DFT results

1. wurtzite AlN [P63mc], Hf on Al's site next to Zr on Al's site, charge +1, spin 1/2, about C1 symmetry, nucleus: Al with 4 N at 1.88 to 1.90 Å, 5.43 Å from the atom with the most spin, mean of 2 alike: HSE e²qQ/h of ²⁷Al 2.53 MHz, ηQ 0.11, integrated spin magnetization in the atom's Voronoi volume 0.004 electrons, site-projected net spin of s character (PAW sphere) 0.001 electrons, p-orbital spin population in the atom's PAW sphere 0.001 electrons